rVV10 run on MgHg4Se3Te2 (R3m) (remark: doubtful: it includes the strain energy of another functional's geometry) finished: formation enthalpy = -0.26 eV atom⁻¹
WC run on Hf2TaV3C4 (C2) (remark: doubtful: it includes the strain energy of another functional's geometry) finished: formation enthalpy = -0.73 eV atom⁻¹
DFT-r2SCAN run on GdY3Ir6Ga2 (R3m) finished: formation enthalpy = -0.89 eV atom⁻¹
DFT-r2SCAN run on Y2ScCu3O6 (C2/m) finished: formation enthalpy = -2.59 eV atom⁻¹
PET-OMat-S (machine-learned potential) run on Ti2IrCu5 (C222) finished: formation enthalpy = -0.23 eV atom⁻¹
PET-OMAD-S (machine-learned potential) run on Hf2C (Fd-3m) finished: formation enthalpy = -0.71 eV atom⁻¹
DFT-PBEsol run on NbWGe2Si2 (C2/m) finished: formation enthalpy = -0.34 eV atom⁻¹
DFT (LDA) run on Nb2Ni (I4/mcm) (remark: doubtful: it includes the strain energy of another functional's geometry) finished: formation enthalpy = -0.16 eV atom⁻¹
DFT (LDA) run on TiRuAl2 (F-43m) finished: formation enthalpy = -0.56 eV atom⁻¹
OFR2 run on ScF3 (R-3c) finished: formation enthalpy = -3.94 eV atom⁻¹ [observed: ScF3 (Pm-3m): formation enthalpy = -1629.2 kJ/mol (298 K)]
DFT (LDA) run on Ti3Ir2NiAl3 (P-62m) finished: formation enthalpy = -0.81 eV atom⁻¹
DFT-PBEsol run on MnAlPb (I4mm) finished: formation enthalpy = 0.30 eV atom⁻¹
r2SCAN+rVV10 run on BiTeH (P-1) finished: formation enthalpy = -0.05 eV atom⁻¹
TM run on Sr2ZnCuAs2 (P-6m2) finished: formation enthalpy = -0.72 eV atom⁻¹
DFT-r2SCAN run on Pb4Zn2S3Se3 (P3m1) finished: formation enthalpy = -0.58 eV atom⁻¹
BEEF-vdW run on Au3BiSe4 (I-42m) finished: formation enthalpy = 0.03 eV atom⁻¹
AM05 run on RhAsSe (Pca21) (remark: doubtful: it includes the strain energy of another functional's geometry) finished: formation enthalpy = -0.56 eV atom⁻¹
DFT-PBEsol run on TiSi4C5 (I-4) finished: formation enthalpy = -0.16 eV atom⁻¹
r2SCAN+rVV10 run on TiSn3S5Se3 (P3m1) finished: formation enthalpy = -0.75 eV atom⁻¹
DFT (LDA) run on Bi2S3 (C2/c) (remark: doubtful: it includes the strain energy of another functional's geometry) finished: formation enthalpy = -0.38 eV atom⁻¹ [observed: Bi2S3 (Pnma): formation enthalpy = -143 kJ/mol (298 K)]
MACE-MPA-0+D3(BJ) (machine-learned potential) run on BaCaBiTaO6 (R3) finished: formation enthalpy = -2.76 eV atom⁻¹
DFT (LDA) run on K2GaF5 (P4/mmm) finished: formation enthalpy = -2.97 eV atom⁻¹
r2SCAN+rVV10 run on Cd2Pb3S2Te3 (R3m) finished: formation enthalpy = -0.43 eV atom⁻¹
DFT-r2SCAN run on SrAgIn2Ge (I4mm) finished: formation enthalpy = -0.42 eV atom⁻¹
DFT-PBEsol run on ZrIrP (F-43m) finished: formation enthalpy = -0.97 eV atom⁻¹
MS1 run on NaBaLaWO6 (F-43m) finished: formation enthalpy = -2.69 eV atom⁻¹
rev-vdW-DF2 run on PdSnS4 (C2/m) finished: formation enthalpy = -0.44 eV atom⁻¹
DFT-r2SCAN run on Cd2Be4S5Se (R3m) finished: formation enthalpy = -0.94 eV atom⁻¹
DFT-PBEsol run on RhNiAl2 (Cmmm) finished: formation enthalpy = -0.84 eV atom⁻¹
PET-MAD-S 1.6 (machine-learned potential) run on Ga2InN2As (P3m1) finished: formation enthalpy = -0.16 eV atom⁻¹
DFT-PBEsol run on ZrSiC2 (Cm) finished: formation enthalpy = -0.07 eV atom⁻¹
r2SCAN+D3(BJ)-ATM+SOC run on In2Al2GaN4As (Imm2) finished: formation enthalpy = -0.59 eV atom⁻¹